Simulation summary

Within BEEF-vdW, a neutral Si vacancy (site 6 of 8) in Si8Ge5Sn3 (space group P1) (32-atom cell) is found to have an electronic density of states near the Fermi level (within about 0.4 eV) of 0.174 states/eV per atom.
Ta$_{6}$W$_{5}$Co (space group Immm) was studied in optB88-vdW, where its electronic density of states near the Fermi level (within about 0.4 eV) equals 0.662 states/eV per atom.
A neutral vacancy on the Al sublattice (next to 8 Al and 4 Cu) in TaCuAl$_{6}$ (space group P4/mmm) (32-atom cell) was studied in r2SCAN meta-GGA, where its electronic density of states near the Fermi level (within about 0.4 eV) equals 0.458 states/eV per atom.
Within BEEF-vdW, La$_{2}$Zn$_{4}$InGa$_{3}$ (space group P-4m2) is found to have an electronic density of states near the Fermi level (within about 0.4 eV) of 0.315 states/eV per atom.
A Nb atom occupying a Ti lattice site (12-fold site) in TiW (space group R3) (1 in 16) was studied in r2SCAN+rVV10, where its electronic density of states near the Fermi level (within about 0.4 eV) equals 0.943 states/eV per atom.
Within HSE12s, a neutral Cu-on-Au antisite defect (site 1 of 7) in Au$_{13}$Cu$_{3}$ (space group Amm2) (32-atom cell) is found to have an electronic density of states near the Fermi level (within about 0.4 eV) of 0.206 states/eV per atom.
Within N12, a neutral vacancy on the Pd sublattice in CaY$_{2}$Pd (space group P4/mmm) (32-atom cell) is found to have an electronic density of states near the Fermi level (within about 0.4 eV) of 1.204 states/eV per atom.
L21 MnCo$_{2}$Al was studied in DFT-LDA, where its electronic density of states near the Fermi level (within about 0.4 eV) equals 0.768 states/eV per atom, its spin polarization P close to the Fermi level equals 71.36 % and its largest local spin magnetic moment μ$_{spin}$ equals 2.516 μB.
Within r2SCAN meta-GGA, a neutral vacancy on the Zn sublattice in PtAu$_{2}$Zn (space group P4/mmm) (32-atom cell) is found to have an electronic density of states near the Fermi level (within about 0.4 eV) of 0.219 states/eV per atom.
A Re atom occupying a Si lattice site in beta1-trinickel silicide (1 in 8) was studied in r2SCAN meta-GGA, where its electronic density of states near the Fermi level (within about 0.4 eV) equals 0.631 states/eV per atom.
Within HSEsol, a neutral Ti vacancy (site 4 of 4) in Ti7CN6 (space group C2/m) (42-atom cell) is found to have an electronic density of states near the Fermi level (within about 0.4 eV) of 0.256 states/eV per atom.
Hf$_{2}$Zr$_{3}$C$_{2}$N$_{3}$ (space group Cm) was studied in r2SCAN+SOC, where its electronic density of states near the Fermi level (within about 0.4 eV) equals 0.225 states/eV per atom.
A neutral vacancy on the La sublattice in La$_{2}$PtAu$_{3}$Al$_{4}$ (space group P-4m2) (30-atom cell) was studied in r2SCAN+SOC, where its electronic density of states near the Fermi level (within about 0.4 eV) equals 0.511 states/eV per atom.
Within r2SCAN+SOC, Hf substituting for Ta in Zr2TaRh (space group P4/mmm) (1 in 8) is found to have an electronic density of states near the Fermi level (within about 0.4 eV) of 0.835 states/eV per atom.
Within DFT (PBEsol), W$_{4}$AlSe$_{8}$ (space group F-43m) is found to have an electronic density of states near the Fermi level (within about 0.4 eV) of 0.558 states/eV per atom.
A neutral Ag-on-Pd antisite defect in Pd$_{2}$AgSe$_{4}$ (space group Fd-3m) (56-atom cell) was studied in DFT (PBEsol), where its electronic density of states near the Fermi level (within about 0.4 eV) equals 0.497 states/eV per atom.